First-principles data

We ran r²SCAN on a Zn atom (bonded to 4 O; 2.52 Å from the defect) at interstitial H (charge -1; as H on metal; nearest metals In at 1.9 Å, In at 2.0 Å, Zn at 2.5 Å, Zn at 2.8 Å and In at 3.0 Å) in indium zinc oxide (amorphous, 2 In per 1 Zn) (remark: not checked against measurements; a learned potential made the glass; usually not the lowest form at this charge; without the cell's charged background, about 0.2 eV higher per unit of positive charge; with the core hole its sign may differ) and found that its ΔEB(Zn 1s, initial state) with respect to the pristine-film Zn average is -0.22 eV and its initial-state ΔBE(Zn 1s) vs. the same atom without the defect is -0.30 eV.